Within HSE06, N on As's site with added H near the interface of Al2O3 on As-terminated In0.5Ga0.5As(001) (in the In0.5Ga0.5As, 3.8 Å away from interface 1 with Al2O3, top (001) face, arsenic termination) (remark: one site in one model; not checked against measurements) is found to have a H passivation (binding) energy vs. interstitial H at 9.1 Å depth in In0.5Ga0.5As, EF − E_VBM = 0 in In0.5Ga0.5As, positive if bound of 1.63 eV, a hydrogen binding energy (> 0 if bound) relative to the interstitial 9.1 Å within In0.5Ga0.5As, EF at mid-gap of In0.5Ga0.5As of 1.63 eV and a binding energy (positive if bound) relative to interstitial H 9.1 Å into the In0.5Ga0.5As, Fermi level at the CBM of In0.5Ga0.5As of 1.63 eV.

An N atom (in H8NSi3; bonded to 3 Si, and to Ga of the surface) of reacted trisilylamine (split into H8NSi3 (on Ga and O) and H (on Ga)) on bare β-Ga2O3(010) (coverage 0.73 per nm²) was studied in r2SCAN ΔSCF on r2SCAN+rVV10 geometries (remark: not checked against measurements; the surface is metastable, as it has a lower form; other products may be lower), where its N 1s XPS peak shift in binding energy, referenced to N with 3 bonded Si neighbours in SiH3(NSi2H6) vapour equals 1.12 eV, its N 1s CLS in the initial-state approximation, relative to N bonded to 3 Si in an isolated SiH3(NSi2H6) molecule equals 2.57 eV and its electronic relaxation part of the nitrogen 1s XPS shift, referenced to N attached to 3 Si in SiH3(NSi2H6) vapour equals -1.45 eV.

Within HSE06, a substitutional H on an O site in amorphous indium silicon oxide (In/Si = 14/1) (remark: a learned potential made the glass; not checked against measurements; leaves out levels buried in the valence band; some of its traps are shallow in r2SCAN, and may ionise in a larger cell) is found to have a site-to-site spread (SD) of the occupied defect Kohn-Sham eigenvalue, charge state -1 of 0.33 eV.

Within r2SCAN+rVV10, the reaction B-O-H* + AlMe3 → B-O-AlMe2* + CH4 (next cycle's ligand exchange; following O-H* + BCl3 → O-BCl2* + HCl and then O-BCl2* + H2O → O-BCl(OH)* + HCl and then O-BCl(OH)* + H2O → O-B(OH)2* + HCl; the grafted B is bonded to one O of the surface) on OH-terminated α-cristobalite SiO2(101) with 4.9 OH nm⁻² as single silanols (A_cell = 1.63 nm²) (remark: not checked against measurements) is found to have a reactant adsorption energy (negative if bound) of -1.14 eV.

Within r2SCAN on r2SCAN+rVV10 geometries, a freestanding (100)-oriented Hf0.5Zr0.5O2 thin film 6 cation layers thick, cut from the ferroelectric orthorhombic Pca2_1 phase (polar axis ∥ c, Hf–Zr alternating planes, 1×2 cell, bare, 1 Zn on Hf and 1 V_O per 51 Å² cell, dopants at the outermost cation layer of the lower-vacuum-level face (as found before doping)) (remark: not checked against measurements) is found to have a ΔE_sol for host + wurtzite ZnO → doped host + monoclinic HfO2 of -0.038 eV per Zn and a vacuum-level step of the doped film minus that of the undoped film (each as the originally higher-level face minus the other) of 0.00 eV.

H_i-Mo_W in 2H-tungsten disulphide in #194 (2H polytype, at the measured lattice, charge -1, Cs symmetry, atom: the defect's H, with 1 S as neighbours) was studied in r2SCAN, where its highest single-atom vibrational wavenumber with all other atoms frozen equals 1690 cm^-1, its ν̃_E (intermediate-stiffness axis, all other atoms fixed) equals 821 cm^-1 and its Einstein wavenumber along the softest principal axis (all other atoms fixed) equals 718 cm^-1.

Within HSE06, interstitial-type H defect near the boundary of non-crystalline Al2O3 on non-crystalline SiO2 (amorphous Al2O3 layer, 2.6 Å away from interface 1, bonded to 1 oxygen when the charge is +1 and to 2 aluminum when it is -1) (remark: one site in one model; shallow levels aren't counted; its depth differs with its charge) is found to have a thermodynamically stable charge state with EF at the valence band maximum of amorphous Al2O3 of 1 e and a most stable charge state when EF lies at the CBM of a-Al2O3 of -1 e.

Mg on Sc's site next to a vacancy of Sc in cubic Sc2O3 in Ia-3 (in its lowest form at each charge) was studied in HSE06 (remark: the supercell may bias an open shell's anisotropy; not checked against measurements), where its formation energy change ΔE_form at the VBM for defect charge -1 and a -1.5% hydrostatic change in cell volume equals 32 meV, its formation energy change ΔE_form at the VBM for defect charge -1 and a +1.5% hydrostatic change in cell volume equals -53 meV, its formation energy relative to the unstrained crystal at -2% biaxial strain in the (001) plane, most stable orientation, defect charge -1, Fermi energy at the valence band edge equals -193 meV, its formation energy relative to the unstrained crystal at +2% biaxial strain in the (001) plane, most stable orientation, defect charge -1, Fermi energy at the valence band edge equals -324 meV, its ΔE_form (-1% strain, uniaxial stress ∥ [110], q = -1, EF at VBM, most stable orientation) equals -110 meV and its ΔE_form (+1% strain, uniaxial stress ∥ [110], q = -1, EF at VBM, most stable orientation) equals -89 meV.

An O atom (bonded to 1 Ga and 3 Zn; 3.24 Å from the defect) at interstitial H (charge +1; as a hydroxyl; nearest metals Ga at 2.2 Å, Ga at 2.4 Å, Zn at 2.5 Å, Zn at 2.7 Å and Zn at 2.9 Å) in amorphous oxide of Ga and Zn in the atomic ratio 1:2 was studied in LAK on r2SCAN geometries (remark: such values missed their lab check; a learned potential made the glass), where its C_Q(¹⁷O) equals -3.46 MHz.

A Ga atom (bonded to 4 O; 3.59 Å from the defect) at interstitial H (charge -1; as H on metal; nearest metals In at 1.7 Å, In at 2.3 Å, Ga at 3.0 Å, In at 3.1 Å and Ga at 3.1 Å) in amorphous oxide of In and Ga in the atomic ratio 1:2 was studied in HSE06 on r2SCAN geometries (remark: such values missed their lab check; a learned potential made the glass; usually not the lowest form at this charge), where its gallium-71 quadrupolar coupling C_Q equals 16.0 MHz.

Within r2SCAN on HSE06 geometries, As on N's site next to Ca on Ga's site in wurtzite GaN in P63mc (charge +2, spin 1/2, about C1 symmetry, nucleus: N with 3 Ga at 1.89 to 1.94 Å and 1 Ca at 2.17 Å, 3.13 Å from the atom with the most spin) is found to have a ¹⁴N quadrupole coupling constant e²qQ/h of -2.35 MHz and a net spin within the atom's Voronoi cell of 0.092 electrons.

a single Ga adatom on W(110) was studied in PBEsol (remark: the same calculation in r2SCAN+rVV10 missed its lab check on metal adatoms), where its adatom adsorption energy E_ads (gas-phase atom as zero, negative if bound) equals -3.874 eV.